Sc$_2$AlF$_9$ (scandium aluminum fluoride) in No. 164 was studied in r2SCAN meta-GGA, where its mean Bader basin volume (Sc) equals 8.1 Å³, its mean Bader basin volume (Al) equals 3.0 Å³ and its mean Bader basin volume (F) equals 15.8 Å³. Within r2SCAN meta-GGA, Sr2Rh2Ge in C2/c is found to have a volume of 22.8 Å³/atom. Within r²SCAN+U shifted to the HSE06 gap, RbK₂VF₅ in Immm, no. 71 is found to have a refractive index at long wavelengths of 1.46, an electronic permittivity of 2.13, a refractive index at 589 nm of 1.47, a birefringence at long wavelengths of 0.009, a birefringence at 589 nm of 0.011 and a Abbe number of 69. Within r2SCAN meta-GGA, intermetallic Y$_4$AuGa$_3$ in No. 25 is found to have a nearest neighbours (Ga–Ga) of 2.62 Å, a nearest neighbours (Au–Ga) of 2.78 Å, a nearest neighbours (Y–Ga) of 3.01 Å and a nearest neighbours (Y–Au) of 3.02 Å. Within r2SCAN meta-GGA, intermetallic Sc$_5$ZrIn$_2$ in No. 55 is found to have a net magnetic moment of 0.55 μB/atom. Cu$_2$ZnMnS$_4$ (copper zinc manganese sulfide) in No. 121 was studied in r2SCAN meta-GGA, where its mean Bader basin volume (Cu) equals 13.1 Å³, its mean Bader basin volume (Zn) equals 12.9 Å³, its mean Bader basin volume (Mn) equals 12.5 Å³ and its mean Bader basin volume (S) equals 24.3 Å³. RuNb$_4$S$_8$ (ruthenium niobium sulfide) in No. 194 was studied in r2SCAN meta-GGA, where its unscreened plasma energy of free electrons equals 1.65 eV, its least unscreened plasma energy over polarisations equals 1.48 eV, its lowest plasmon equals 22.14 eV, its sunlight absorbed by an opaque piece equals 62 %, its daylight through a 10 nm film equals 40 % and its width of hyperbolic range equals 0.00 eV. Within r²SCAN+rVV10, C$_{14}$H$_9$CuNO$_5$ in No. 4 is found to have a nearest neighbours (H–C) of 1.08 Å, a nearest neighbours (C–O) of 1.23 Å, a nearest neighbours (N–C) of 1.35 Å, a nearest neighbours (C–C) of 1.37 Å and a nearest neighbours (Cu–O) of 1.91 Å. Within r²SCAN+rVV10, C$_{10}$H$_{20}$ClNO$_3$ in No. 9 is found to have an energy above hull of 129 meV/atom, a cohesive energy of 4.32 eV/atom and a density of 1.41 g/cm³. FePd6Pt3 in P21/m was studied in r2SCAN meta-GGA, where its net magnetic moment equals 0.62 μB/atom. PdAgZn4 in F-43m was studied in r2SCAN meta-GGA, where its wavelength (dip in reflectance) equals 610 nm and its reflectance (dip in reflectance) equals 54 %. Within r²SCAN shifted to the HSE06 gap with spin–orbit coupling, K$_4$TlBr$_5$ (potassium thallium bromide) in No. 87 is found to have an onset of direct absorption at 1 per μm of 4.03 eV, a calculated onset above band gap of 0.00 eV, an onset of direct absorption at 10 per μm of 4.03 eV, a direct absorption at 589 nm of 0.00 per μm and an efficiency of an ideal solar cell 0.5 μm thick by direct absorption of 0.0 %. Within r2SCAN meta-GGA, Hf$_2$ZrInB (hafnium zirconium indium boride) in No. 123 is found to have a states at Fermi level with spin-orbit coupling of 0.50 per eV per atom. Rb2PdF6 in P63mc was studied in r2SCAN meta-GGA, where its mean Bader basin volume (Rb) equals 24.3 Å³, its mean Bader basin volume (Pd) equals 10.2 Å³ and its mean Bader basin volume (F) equals 15.0 Å³. Within r2SCAN meta-GGA, LiTmSn in P63mc is found to have a permittivity at 633 nm (ε1) of 3.0 and a permittivity at 633 nm (ε2) of 27. Mn$_3$O$_2$F$_4$ in No. 2 was studied in r²SCAN+U, where its electron mass (at 24° from b) equals 0.85 m_e, its electron mass (at 23° from [11−1]) equals 1.4 m_e and its electron mass (at 18° from [1−11]) equals 2.4 m_e.